rearranged form of fluorinated β-Ga2O3(010), with terminal F and bridging F, recoil ejection of F from the surface, kick 25° from the outward normal at a random open azimuth to the F atom, which has 1 F-Ga bond to the surface and is outermost, 1.37 nm² cell at 0 K by r²SCAN => F–Ga distance (bond to the surface, before recoil) 1.73 angstrom, QTAIM charge of the kicked F atom prior to the kick -0.67 e, mean Bader charge on the bonded Ga neighbors before the kick 2.04 e